According to RPBE//rev-vdW-DF2, the reaction Ir(acac)(CO)2* + O* → Ir(CO)2* + CH3C(O)2CHC(CH3)O* on Ir(100) (acac: acetylacetonate) (remark: this method puts whole depositions too far uphill) has a reaction energy (each species adsorbed separately) of -0.19 eV. According to RPBE//r2SCAN+rVV10, the etch step *Ni + *Br → NiBr(g) (the Ni is an adatom, and takes Br from the terrace) on Br-covered Ni(111) (1.2 Br atoms per nm² on the terrace) (0.83 nm² cell) (remark: not checked against measurements; the open-shell product is less sure) has a reaction energy (to the separated products) of 2.41 eV and a desorption energy of the gaseous product of 2.57 eV. At the RPBE//rev-vdW-DF2 level, the reaction H2O* → OH* + H* on Mo(110) precovered with 6.2 I per nm² (1.12 nm² cell) (remark: not checked against measurements) shows a reaction energy (each species adsorbed separately) of -0.90 eV. According to RPBE//rev-vdW-DF2, BHF2* dissociation to BF2* + H* at the (100) surface of rhodium (remark: not checked against measurements) has a reaction energy (each species adsorbed separately) of -0.67 eV. At the r2SCAN+rVV10 level, the etch step F(g) → F (on its neighbour Si), with the surface's Si-Si (the named bond) parted (the first reaction of F• near the Si-Si dimer bond of (*Si)2(*SiCl)SiCl) on Si(100)-(2×1), with one Cl on each dimer atom (1.18 nm² cell) (remark: not checked against measurements) shows a reaction energy (from the separated reactants to the product) of -3.79 eV. At the optB88-vdW//rev-vdW-DF2 level, SiH4(ads) → SiH3(ads) + H(ads) on RhSi(011) (MnP structure, b < a < c), Si termination, Si precoverage 12.6 nm⁻² (1.58 nm² cell) (remark: not checked against measurements; the search may have missed a lower arrangement of the layer) shows a reaction energy (each species adsorbed separately) of -0.71 eV. According to RPBE//rev-vdW-DF2, the reaction SiCl3I* → SiCl3* + I* on Ni/Si-terminated NiSi(010) (axes b < a < c) (remark: not checked against measurements) has a reaction energy (each species adsorbed separately) of -1.03 eV. At the RPBE//r2SCAN+rVV10 level, the reaction CH2CH(CH3)2* → H* + CH2C(CH3)2(g) (β-hydride elimination; the group's β H atom goes to the Ge atom that bore the alkyl) at the two atoms of one dimer (Ge-CH2CH(CH3)2 and Ge-H) on otherwise hydrogen-covered germanium (001)-(2×1) surface (2.56 nm² cell) (remark: not checked against measurements) shows a reaction energy (to the separated products) of 0.53 eV, a reaction energy (to the adsorbed products, before desorption) of 0.73 eV and a desorption energy of the gaseous product of -0.20 eV. At the rev-vdW-DF2 on r2SCAN+rVV10 geometries level, the reaction P-O + H2S → P-SH + H-O of one molecule with one P-O bond in phosphosilicate glass with one P to eight Si (modelled as Si32P4O74) (at one 1.59 Å bond picked for a low transition state and for a low product, with the attacked P bonded to 4 O, and the leaving O to 1 P and 1 Si at an angle of 136° to the bond) (remark: the same calculation in r2SCAN+rVV10 missed its lab check on reaction energies; the glass is a bond-switching model) shows a reaction energy (from the free gas and the empty glass, negative if favourable) of -0.18 eV. According to optB88-vdW//rev-vdW-DF2, the reaction Zr(cyclo[C(CH2)CHCHCHCH])(MeCp)* → Zr(MeCp)* + cyclo[C(CH2)CHCHCHCH]* on Si-terminated ZrSi2(021) (axes c < a < b) (remark: this method puts whole depositions too far uphill) has a reaction energy (each species adsorbed separately) of -0.37 eV. According to rev-vdW-DF2, ZrCpCl3* + Al(CH3)2Cl* → ZrCpCl2* + Al(CH3)2Cl2* on Al-terminated D0_23-ZrAl3(110) (remark: this method puts whole depositions too far uphill) has a reaction energy (each species adsorbed separately) of -0.11 eV. According to optB88-vdW//rev-vdW-DF2, decomposition of adsorbed CHC to adsorbed CH and adsorbed atomic carbon on Al-terminated Ni2Al3(10-11) (remark: not checked against measurements) has a reaction energy (each species adsorbed separately) of -1.58 eV. According to RPBE//rev-vdW-DF2, the reaction Hf(N(CH3)2)2(NH2)(Cp)* → Hf(N(CH3)2)2Cp(NH)* + H* on Hf/N-terminated HfN(100) (remark: this method puts whole depositions too far uphill) has a reaction energy (each species adsorbed separately) of -0.71 eV. At the RPBE//rev-vdW-DF2 level, the reaction Al(CH3)2F* → Al(CH3)F* + CH3* on Al/Ru-terminated RuAl(110) (remark: this method puts whole depositions too far uphill) shows a reaction energy (each species adsorbed separately) of -0.04 eV. According to optB88-vdW//rev-vdW-DF2, the CH3CH2CH2C* → CH3CH2CHC* + H* step on the (101) face of Al/Cu-terminated θ-CuAl2 (remark: not checked against measurements) has a reaction energy (each species adsorbed separately) of -0.02 eV. According to HSE06-D3(BJ)//r2SCAN+rVV10, the reaction O-InMe2* → O-In(CH2)* + CH4 (hydrogen transfer between ligands; following O-H* + InMe3 → O-InMe2* + CH4; the grafted In is bonded to one O and one OH of the surface) on alpha-cristobalite SiO2 (101) surface, single silanol coverage 4.9 /nm² (1.63 nm² cell) (remark: not checked against measurements) has a reaction energy (to the separated products, at the best site found) of 2.59 eV.